First-principles data

crystal  symmetry  method  result
TiTaFe2Ir2Al2  P-4m2, no. 115  r²SCAN  maximum spin moment within an atomic sphere 1.47 μB; ΔE (lowest non-altermagnetic order minus lowest altermagnetic order) -10 meV per magnetic atom
Ti2Co2IrPtZn2  P-4m2, no. 115  r²SCAN  V_zz(Ti) -0.80 ×10²¹ V/m²; titanium electric field gradient (EFG) asymmetry parameter 0.90; Ti NQCC (absolute value) 4.80 MHz; max. NQR freq. (Ti) 0.939 MHz; V_zz(Zn) 0.69 ×10²¹ V/m²; zinc electric field gradient (EFG) asymmetry parameter 0.89
LaIr6Si4  P-6m2, no. 187  r²SCAN  unscreened plasma energy of the conduction electrons 2.70 eV; minimum unscreened plasma energy over polarizations 2.39 eV; solar-weighted absorptance of an optically thick sample 50 %; luminous transmittance T_lum for a 10 nm thin film 21 %; width of the photon-energy range with hyperbolic dispersion 0.00 eV; average interband dielectric loss factor ε″ over the 800–2500 nm band 25
MnBO3  R-3, no. 148  r2SCAN+U shifted to the HSE06 gap  ordinary refractive index at 589 nm 2.54; refractive index n in the crystallographic c direction at λ = 589 nm 3.28
Mg5Ge2Bi2  Cmce, no. 64  r²SCAN  average volume per atom 22.8 Å3/atom
Sr2CaO3  P-3m1, no. 164  r2SCAN shifted to the HSE06 gap  E_onset (direct absorption, α = 1/μm) 5.07 eV; calculated energy difference ΔE (absorption onset minus band gap) 0.20 eV; E_onset (direct absorption, α = 10/μm) 5.31 eV; α_dir(589 nm) 0.00 per μm; theoretical maximum power conversion efficiency of a 0.5 μm thick solar cell from direct absorption 0.0 %
K2AgUSe4  P2/m, no. 10  r2SCAN+rVV10  absolute value of the spin moment μ_S at the U site (SOC included) 1.31 μB
Mg4GaSn2  P1  r²SCAN  number of 4s electrons per gallium atom in filled states 1.6; band center ε_4s − E_F of occupied Ga states -6.20 eV; number of 4p electrons per gallium atom in filled states 3.3; band center ε_4p − E_F of occupied Ga states -2.39 eV; number of 5s electrons per tin atom in filled states 1.7; band center ε_5s − E_F of occupied Sn states -7.27 eV
MnCo2Ni9  P4/mmm, no. 123  r²SCAN  shortest Co–Ni bond length 2.46 Å; smallest nickel–nickel separation d_min 2.46 Å; shortest Mn–Ni bond length 2.48 Å
Mg6NiCoO8  P4/mmm  r2SCAN+U  E_above_hull 5 meV atom⁻¹; crystallographic density D_x 4.36 g/cc
Ag6PaCl12  R-3, no. 148  r2SCAN+rVV10  average volume per atom 24.4 Å3/atom
La3CoO7  Cmcm  r2SCAN+U  fractional change in magnetic moment per fractional change in volume 1.30; bulk modulus B 107 GPa